First-principles data

crystal & space group & case & functional & remark & result \\
\hline
wurtzite AlN & P63mc & Y on Al's site next to a vacancy of Al, charge -2, spin 1/2, about Cs symmetry, nucleus: N with 3 Al at 1.80 to 1.82 Å, 3.44 Å from the atom with the most spin, mean of 2 alike & DFT-HSE06 & - & principal component of A(¹⁴N) with the smallest absolute value 0.59 MHz; ¹⁴N HFC principal value A$_{ii}$ (second largest in magnitude) 0.60 MHz; largest-magnitude principal component of the nitrogen-14 hyperfine interaction 3.36 MHz; part of the ¹⁴N hyperfine constant a$_{iso}$ due to core-electron spin polarization -0.80 MHz \\
(0001)-oriented wurtzite ZnO between short-circuited nitrogen-terminated VN(111) electrodes & - & 8-cation-layer monodomain film, abrupt interfaces, NaCl-type VN strained to match & r2SCAN+rVV10 & the same calculation in HSE06 missed its lab check; an electrode reconstructed; a band edge is near the Fermi level in r2SCAN+rVV10, so carriers may spill into the film & electron barrier height for polarization directed away from the interface 1.10 eV; electron injection barrier at the electrode to which the polarization points 0.35 eV; p-type SBH (polarization away from the interface) 0.10 eV; φ$_{Bp}$ at the interface where P points from the film into the electrode 0.84 eV \\